First-principles data

Task: estimate the PET-OMAD-S (machine-learned potential) result for a (0001)-oriented surface of Nb3Te4 in P63/m, #176 (9.1 Å film).
Answer: γ_surf 0.89 J/m2

Task: estimate the SevenNet-l3i5+D3(BJ) (machine-learned potential) result for a (10-11)-oriented surface of ilmenite-type KSbO3 (18.2 Å film).
Answer: γ_surf 0.91 J/m2